FeIr<sub>9</sub>Ta<sub>2</sub> [P4/mmm]; DFT-r2SCAN; calculated band gap 0.00 eV
F<sub>6</sub>HgMgSr [P-31c]; DFT-r2SCAN; calculated band gap 3.77 eV
Na2MnGaF7 [P3121]; DFT-HSE06; calculated band gap 4.63 eV
NpPN [Cmcm]; DFT-HSE06; calculated band gap 0.00 eV
C<sub>16</sub>H<sub>16</sub>Br<sub>2</sub>O<sub>4</sub>S<sub>2</sub> [C2/c]; DFT-HSE06; calculated band gap 4.64 eV
BaHfIr [P4/nmm]; DFT-r2SCAN; calculated band gap 0.00 eV
CuSnTe<sub>3</sub>Y [P2<sub>1</sub>/m]; DFT-HSE06; calculated band gap 1.11 eV
brownmillerite Ca<sub>2</sub>FeGaO<sub>5</sub>; DFT-HSE06; calculated band gap 3.28 eV